NbSe2F (space group P4/mmm, No. 123) by SevenNet-l3i5 (machine-learned potential) -> ΔHf -1.08 eV/atom
CuSbOS (space group R3m, No. 160) by SevenNet-0 (machine-learned potential) -> ΔHf -0.50 eV/atom
Na2NiTiO4 (space group P2/m, No. 10), (100) plane strained biaxially by -0.75% by HSE -> calculated band-gap energy 2.85 eV
ordered Sn0.5Ge0.5 (space group Pmma, No. 51), -1.6% axial strain in the [100] direction by GGA-PBEsol -> a-axis length 4.233 Å, lattice parameter b 4.338 Å, cell parameter along the c axis 6.195 Å, D_calc 5.587 g/cm³, mean nearest-neighbour (NN) spacing 2.583 Å, smallest first-neighbour distance of tin 2.646 Å
Au7Cu3 (space group C2, No. 5), (100)-plane biaxial strain: +3%, cell clamped out of plane by PBE+D3(BJ) -> calculated band-gap energy 0.00 eV
SrCaRuO4 (space group I4mm, No. 107) by GGA-PBEsol -> ΔHf -2.18 eV/atom
Bi2Sb2S3Te3 (space group Cm), +2% biaxial strain in the (010) plane by HSE06@PBE -> calculated band-gap energy 0.95 eV
BaSrHfNbO6 (space group F-43m, No. 216) by GGA-PBE (remark: doubtful: it includes the strain energy of another functional's geometry) -> ΔHf -3.05 eV/atom